{"compound": "tungstenite (tungsten disulfide)", "space_group": "P63/mmc", "system": "C interstitial", "method": "DD-RSH-CAM", "distance from the C atom to its nearest neighbour, S (charge 0) [Å]": 1.64, "distance from the C atom to its nearest neighbour, S (charge -2) [Å]": 1.68}
{"compound": "Ni3Ga", "space_group": "Pm-3m", "system": "slip by 1/2[1-10] on (111), interplanar spacing 2.04 Å at the slip plane", "method": "RPBE on r2SCAN geometries", "remark": "not checked against measurements", "unstable stacking fault energy (also relaxed sideways) [mJ/m²]": 380}
{"compound": "zincblende Ge0.5Si0.5", "space_group": "F-43m", "system": "Mn substituting for Si", "method": "DFT-HSE06", "remark": "unreliable, as a larger cell changes the relaxation energy greatly; this method missed its lab check on levels", "mean phonon energy (electron capture at charge 0) [meV]": 33}
{"compound": "SiH on Ni/Si-terminated NiSi(111)", "method": "rev-vdW-DF2", "shortest bond from adsorbate Si to surface Si [Å]": 2.37, "shortest bond from adsorbate Si to surface Ni [Å]": 2.50, "Si-H bond length within the adsorbate [Å]": 1.50}
{"compound": "reactant complex of the gas-phase ligand exchange Ir(C2H4)2Cp + Al(CH3)3 → Ir(C2H4)2(CH3) + Al(CH3)2Cp", "system": "2S+1 = 1", "method": "ωB97M-V//ωB97X-D3(BJ)", "remark": "not checked against measurements", "enthalpy at 298 K relative to the separated reactants [kJ/mol]": -55.3}
{"compound": "reaction Mo((CH3)3CN)2(N(CH3)2)* → Mo((CH3)3CN)2* + N(CH3)2* on Si-terminated Mo3Si(110)", "method": "r2SCAN+rVV10//rev-vdW-DF2", "remark": "this method puts whole depositions too far uphill", "reaction energy (each species adsorbed separately) [eV]": -0.50}
{"compound": "p(2×1)-O/Mo(110) (0.5 ML, threefold hollow)", "system": "N atom (bonded to 3 H, and to Mo of the surface) of intact adsorbed NH3, 0.89 nm⁻² coverage", "method": "RPBE ΔSCF on r2SCAN+rVV10 geometries", "remark": "not checked against measurements", "core-level N 1s binding-energy shift (relative to N bonded to 3 H in gaseous NH3, after adding the adsorbate-free surface's work function) [eV]": -0.33}
{"compound": "1T-PtSe2 (monolayer, free-standing), defect: Hf adatom", "method": "rev-vdW-DF2", "most stable charge with Fermi level in mid gap [e]": 0.00}
{"compound": "Al(CH3)2Cl/MgO(100) (clean surface)", "system": "molecularly adsorbed at 0.71 per nm²", "method": "rev-vdW-DF2//r2SCAN+rVV10", "remark": "not checked against measurements; counts from the monomer, though the vapour can be largely dimers", "adsorption energy (negative if bound) [eV]": -1.94}
{"compound": "halite-type Al0.75Sc0.25N with boron replacing 2.08% of the host cations", "system": "cell and ions relaxed to zero stress, single Al35Sc12BN48 SQS cell", "method": "DFT-PBEsol", "remark": "the same calculation in r2SCAN+rVV10 missed its lab check", "energy relative to the wurtzite phase [meV per formula unit]": 87.9}
{"compound": "surface-fluorinated β-Ga2O3(010), 11.6 F nm⁻²", "system": "reaction Ga* + 3 F* + 2 N2H4(g) → Ga vacancy + GaF3(N2H4)2(g) at a top Ga atom (originally bonded to 3 F and 2 O), 1.37 nm^2 surface supercell", "method": "r2SCAN+rVV10", "remark": "not checked against measurements; the surface is metastable, as it has a lower form", "overall reaction energy per atom removed [eV]": 2.02}
{"compound": "non-crystalline Si3N4", "system": "reaction Si-N + H2S → Si-SH + H-N of one molecule with one Si-N bond, attack at the Si of one SiN4 unit, 1.81 Å bond taken as typical, leaving N shared by 3 Si at 114° and 125° to this bond", "method": "transition-state theory on r2SCAN+rVV10", "remark": "not checked against measurements; a learned potential made the glass; other bonds change too; the highest of 2 saddles; includes the molecule's move from another atom, where it may react more easily; a higher saddle may lie on the way; no tunnelling or back reaction", "log10 of the prefactor in s⁻¹ (including the zero-point term, 25 °C)": 12.3, "log10 of the rate constant in s⁻¹ (once the molecule is beside the bond, 400 °C)": 5.0, "log10 of the prefactor in s⁻¹ (including the zero-point term, 400 °C)": 12.7, "log10 of the rate constant in s⁻¹ (once the molecule is beside the bond, 900 °C)": 8.4, "log10 of the prefactor in s⁻¹ (including the zero-point term, 900 °C)": 12.9}
{"compound": "the 180° domain wall on (11-20) in wurtzite Al0.875La0.125N", "system": "the armchair inversion boundary, one random arrangement of 240 sites", "method": "HSE06 on r2SCAN+rVV10 geometries", "remark": "not checked against measurements", "wall energy [mJ/m²]": 252, "mean barrier for the wall to move one step, held flat [mJ/m²]": 255}
{"compound": "third transition state in the aqueous cleavage of the Si-N bond of Si(NHSiH3)(NH2)2-NHSiH3 (a cluster model of silicon nitride) by acid hydrolysis with H3O⁺", "system": "3 further explicit waters, etchant at 1 mol/L, associative path; at this point: 3 H transfers", "method": "ωB97M-V/SMD//B3LYP-D4", "Si-N Wiberg bond order (bond to the leaving group)": 0.75, "intrinsic atomic orbital charge on the central Si [e]": 1.72, "intrinsic atomic orbital charge on the leaving N [e]": -1.18}
{"compound": "diamond-cubic germanium", "space_group": "Fd-3m", "system": "H interstitial", "method": "DD-RSH-CAM", "distance from the H atom to its nearest neighbour, Ge (charge +1) [Å]": 1.65, "distance from the H atom to its nearest neighbour, Ge (charge -1) [Å]": 1.70}
{"compound": "nickel monoaluminide", "space_group": "Pm-3m", "system": "free-standing 0.56 nm diameter [100] nanowire, 6 atoms per unit cell, composition Al3Ni3", "method": "PBEsol on rescaled r2SCAN geometries", "remark": "functionals differ widely on its moments; its moments gain little, and may vanish with more k-points", "density of states at the Fermi level [states/(eV atom)]": 0.857}
{"compound": "C solute at the fcc Rh Σ5 (001) twist boundary", "system": "interstitial segregant, 1.38 atoms/nm² of boundary", "method": "r2SCAN + Landauer transport", "remark": "this method missed its lab check on pure metals' clean boundaries; may not be converged", "specific resistance added to the clean boundary's [fΩ m²]": 0.028, "specific resistance [fΩ m²]": 0.426, "mean electron reflection probability [%]": 50.4, "Landauer conductance per area [×10¹⁵ S/m²]": 1.182}
{"compound": "free pair of neutral krypton and zirconium atoms", "system": "lowest state found, head-on (180° c.m. scattering), c.m. energies", "method": "scalar-relativistic LDA", "remark": "not checked against measurements", "distance of closest approach (at 1 eV) [Å]": 2.248, "distance of closest approach (at 3 eV) [Å]": 2.034, "distance of closest approach (at 10 eV) [Å]": 1.757, "distance of closest approach (at 30 eV) [Å]": 1.476, "distance of closest approach (at 100 eV) [Å]": 1.167, "distance of closest approach (at 300 eV) [Å]": 0.891}
{"compound": "bare Ru(0001)", "system": "reaction Hf(NMe2)4 → C8H23HfN4* + H* (by C-H scission; Hf(NMe2)4 = tetrakis(dimethylamido)hafnium) at a full inhibitor layer of iodoethane (bound by EtI → C2H4* + I* + ½ H2; 2.5 per nm²), less one molecule per cell,, 1.57 nm² cell", "method": "r2SCAN+rVV10", "remark": "the inhibitors move aside, over an unknown barrier", "reacting C-H distance at the transition state [Å]": 1.59, "reacting H-Ru distance at the transition state [Å]": 1.74, "reacting C-Ru distance at the transition state [Å]": 2.42}
{"compound": "the gas-phase dissociation MoCp2Br → MoCp2 + Br", "method": "r2SCAN-D4//ωB97X-D3(BJ)", "remark": "not checked against measurements", "bond dissociation energy at 0 K [eV]": 3.03}
{"compound": "tetragonal HfO2 in P42/nmc with La at 12.5% and Ce at 6.25% of the cation sites and O vacancies at 3.12% of the O sites for charge neutrality", "system": "cell and ions relaxed to zero stress, single Hf26La4Ce2O62 SQS cell", "method": "HSE06 on r2SCAN+rVV10 geometries", "remark": "not checked against measurements; the tetragonal cell is distorted, and is tetragonal only on average", "computed band gap (counting any defect levels) [eV]": 3.24}
{"compound": "IGZO", "space_group": "P2/m", "system": "Sb substituting for Ga, Ga and Zn ordered in rows, charge +1, spin 1/2, about Cs symmetry, nucleus: O with 1 Sb at 2.02 Å and 3 In at 2.25 to 2.27 Å, 2.02 Å from the atom with the most spin", "method": "DFT-HSE06", "remark": "this charge is never the stable one", "net p spin on the atom (in its PAW sphere) [electrons]": 0.072}
{"compound": "4H-SiC (space group P6₃mc) in which Ga replaces 2.08% of the Si atoms (1.0×10²¹ cm⁻³)", "system": "periodic neutral impurity centers of 3m symmetry, hexagonal site with a first shell of 4 C, pristine r2SCAN lattice vectors, non-SOC calculation", "method": "HSE06 on r2SCAN geometries", "remark": "this method missed its lab check; another form is close in energy, and other methods may prefer it", "optical effective mass (undoped host with as many holes in rigid bands) [m_e]": 1.03, "unscreened plasma energy (undoped host with as many holes in rigid bands) [eV]": 1.16}
{"compound": "2H-tungsten diselenide", "space_group": "P63/mmc", "system": "Al substituting for W", "method": "G₀W₀@r2SCAN + r2SCAN+rVV10 relaxation energies", "remark": "a charge may not be stable; a doubtful quasiparticle; not converged with the cell's size; not checked against measurements", "transition level above valence band (-2/-3) [eV]": 1.63}
{"compound": "an isolated pair of neutral Sc and Pd atoms", "system": "lowest electronic state found, the interaction energy over the bare nuclei's repulsion", "method": "scalar-relativistic r2SCAN", "remark": "not checked against measurements", "screening function (0.25 Å apart)": 0.179, "screening function (0.3 Å apart)": 0.143, "screening function (0.35 Å apart)": 0.112, "screening function (0.4 Å apart)": 0.0893, "screening function (0.45 Å apart)": 0.0725, "screening function (0.5 Å apart)": 0.0595}
{"compound": "bare Ir(111) surface", "system": "Cr atom (in C4CrO4; bonded to 4 C, and to 3 Ir of the surface) of reacted Cr(CO)6 (split into C4CrO4 (on Ir) and 2 × CO (on Ir)), 0.98 nm⁻² coverage", "method": "RPBE ΔSCF on r2SCAN+rVV10 geometries", "remark": "not checked against measurements; other products may be lower; less sure for a transition metal in a compound", "core-level Cr 2p3/2 binding-energy shift (relative to Cr bonded to 6 C in gaseous Cr(CO)6, after adding the adsorbate-free surface's work function) [eV]": -2.40}
{"compound": "amorphous In-Ga-Zn oxide (In:Ga:Zn = 1:1:2)", "system": "O atom (bonded to 2 In, 1 Ga and 1 Zn; 3.24 Å from the defect) at an O vacancy holding two H (charge +2; as one H on metal and a hydroxyl; the missing O was bonded to 2 In and 2 Zn; nearest metals In at 2.0 Å, Zn at 2.5 Å, In at 2.8 Å, Zn at 3.1 Å and Zn at 3.5 Å)", "method": "LAK on r2SCAN geometries", "remark": "such values missed their lab check; a learned potential made the glass", "quadrupole coupling C_Q of ¹⁷O [MHz]": 1.50}
{"compound": "cubic gallium phosphide", "system": "O substituting for P, defect charge -1, concentration 1e20 cm⁻³, carrier-phonon scattering not included", "method": "HSE06 (partly with r2SCAN force constants) + T-matrix and Boltzmann transport", "remark": "the same calculation in r2SCAN missed its lab check on dopants that give free carriers; the defect's scattering is probably a little low; from a small supercell, whose images affect the defect strongly", "mean phonon-defect scattering rate (0.5 THz) [ns⁻¹]": 0.040, "mean phonon-defect scattering rate (1 THz) [ns⁻¹]": 0.74, "mean phonon-defect scattering rate (1.5 THz) [ns⁻¹]": 5.6, "mean phonon-defect scattering rate (2 THz) [ns⁻¹]": 45, "mean phonon-defect scattering rate (3 THz) [ns⁻¹]": 87}
{"compound": "substitutional Y on the Ta site in amorphous Ru50Ta50", "system": "averaged over sites", "method": "PBEsol on r2SCAN geometries", "remark": "the same calculation in r2SCAN missed its lab check; a learned potential made the glass; only 1 site gave a value; sites were chosen for an easy hop of the host's atom", "activation energy of the vacancy hop relative to Ta's own (barrier difference less binding) [eV]": -1.05}
{"compound": "pristine CoSi2(111) terminated by a complete Si–Co–Si triple layer", "system": "surface Si atom (bonded to 4 Co and 3 Si, and to W of the adsorbate; 1.6 Å below the adsorbate-free surface's top heavy atom) beside reacted WCl5 (split into Cl2W (on Co and Si), 2 × Cl (on Si) and Cl (on Co and Si)), 0.91 nm⁻² coverage", "method": "RPBE ΔSCF on r2SCAN+rVV10 geometries", "remark": "its lab check passed, but had no case like this; other products may be lower", "core-level Si 2p3/2 binding energy (from the Fermi level, calibrated to one measured line) [eV]": 99.44, "core-level Si 2p3/2 binding-energy shift (relative to the substrate's own line) [eV]": -0.06}
{"compound": "tetragonal ZrO2:Ga,Nb (P42/nmc, 6.25% Ga and 6.25% Nb relative to all cations)", "system": "cell and ions relaxed to zero stress, single Zr28Ga2Nb2O64 SQS cell", "method": "DFT-PBEsol", "remark": "not checked against measurements; the cell is held, and may deform if free", "mean optical permittivity": 5.59}
{"compound": "SiGeSn cluster model Si(SiH3)(SnH3)(OH)-H undergoing Si-H oxidation by H2O2 in water", "system": "one-step oxidation, [etchant] = 1 M, 3 extra explicit H2O", "method": "r2SCAN-D4/SMD//B3LYP-D4", "remark": "this method missed its lab check; B3LYP-D4 and ωB97M-V disagree, so the saddle may be misplaced; a lower path may exist", "Gibbs energy barrier at 25 °C (largest rise from the reactants or any minimum reached first) [kJ/mol]": 81.9, "log10 of the Eyring rate per bond in s⁻¹ (25 °C, 1 mol/L of etchant)": -1.6}